Simulation summary

r2SCAN+D3(BJ)-ATM gives a (0 1 0)-oriented Ta5Pt surface (space group Cmmm) (slab thickness = 13.5 Å) a density of states within about 0.2 eV of the Fermi level of 0.963 states/eV per atom.
PBEsol predicts that the (100) surface of ZrPd7As2 (space group I4/mmm) (8.1 Å film) has a surface energy of 1.4 J/m².
r2SCAN gives an As atom occupying an O lattice site (As_O) (6-fold site) in Cs2CaCd2O4 (space group C2/m) (substituted fraction x = 1/12) a computed widest gap near the Fermi level of 0.600 eV and a computed gap between filled and empty levels of 0.600 eV.
r2SCAN gives YScPd2Ga2 (space group P-3m1) a lattice constant a of 4.415 Å, a lattice constant c of 6.626 Å, a density of 7.217 g/cm³, a mean distance to the nearest neighbour of 2.713 Å and a shortest distance between two atoms of 2.549 Å.
r2SCAN predicts that a neutral Ar interstitial in MgAgZn2Se4 (space group I-42m) (32-atom cell, from the pure elements) (remark: doubtful: a reported test of magnetic order or of stability may not show what is said of it) has a formation energy of 1.1 eV.
r2SCAN gives Cd2Zn2STe3 (space group Pm) a lattice constant a of 7.142 Å, a lattice constant b of 4.351 Å and a lattice constant c of 7.536 Å.
LDA gives a (111) film of Cu2P (≈12 Å thick, Cu → Pd substitution at the outermost Cu sites) a density of states within about 0.2 eV of the Fermi level of 0.530 states/eV per atom.
mTASK gives a Ga atom occupying a W lattice site (Ga_W) in a sheet of WSeTe (dopant: Ga, 12.5%) (remark: doubtful) a work function of 4.9 eV.